[PBE+U] lambda-manganese(IV) oxide: formation enthalpy = -1.68 eV per atom [observed: MnO2 (pyrolusite, β, P42/mnm): formation enthalpy = -520.03 kJ/mol, or -1.7966 eV/atom]
[r2SCAN+rVV10] LiBi3O4Br2 (#38): formation enthalpy = -1.48 eV per atom